A Cl atom (bonded to Hf, and to Pt of the surface; one of 3 alike) of intact adsorbed HfCl4 on Pt(111) (clean surface) (coverage 0.94 per nm²) was studied in r2SCAN on r2SCAN+rVV10 geometries, where its Bader atomic charge q(Cl) in the electronic ground state equals -0.49 e, its final-state Bader charge of Cl, including the core-hole charge equals 0.01 e, its screening electrons gained by the adsorbate with the core hole (Bader count, which overstates charge transfer) equals 0.59 and its max–min spread in initial-state Cl 2p3/2 chemical shifts among like atoms equals 0.05 eV.
A Cl atom (bonded to Mo; one of 3 alike) of intact adsorbed MoCl5 on trimethylsilylated α-cristobalite SiO₂(101) (2.4 OSiMe3/nm², 2.4 OH/nm²) (coverage 0.61 per nm²) was studied in r2SCAN on r2SCAN+rVV10 geometries (remark: one of several forms of this termination; less sure, as electrons probably drifted into a level that the hole pulls down), where its final-state Bader charge of Cl, including the core-hole charge equals 0.10 e and its screening electrons gained by the adsorbate with the core hole (Bader count, which overstates charge transfer) equals 0.20.
A Cl atom (bonded to Hf; accepting an H bond from O) of intact adsorbed HfCp2Cl2 on hydroxylated monoclinic HfO2(-111), with 2.3 terminal OH and 2.3 bridging OH per nm² (coverage 0.76 per nm²) was studied in r2SCAN on r2SCAN+rVV10 geometries, where its Bader atomic charge q(Cl) in the electronic ground state equals -0.71 e, its final-state Bader charge of Cl, including the core-hole charge equals 0.02 e and its screening electrons gained by the adsorbate with the core hole (Bader count, which overstates charge transfer) equals 0.11.
Within r2SCAN on r2SCAN+rVV10 geometries, a Cl atom (bonded to Si; Cl-Si 2.09 Å; one of 2 alike) of intact adsorbed Si2Cl6 on bare GaN(101̄0) surface (coverage 1.01 per nm²) (remark: partly dissociated, with a bond stretched by over 18%; at best metastable, as a reacted form is lower) is found to have a Bader atomic charge q(Cl) in the electronic ground state of -0.72 e, a final-state Bader charge of Cl, including the core-hole charge of -0.01 e and a screening electrons gained by the adsorbate with the core hole (Bader count, which overstates charge transfer) of 0.20.